According to DFT (r2SCAN), V3Co2Rh3 (Pmmm) has a ρλ along the worst axis of 21.8 ×10⁻¹⁶ Ω m².